Task: estimate the HSE06 at r²SCAN's lattice result for S_O in monoclinic hafnium dioxide (charge state -1, 3-fold coordinated O site, C1 symmetry).
Answer: average S–Hf bond length over 2 bonds to the defect S 2.374 Å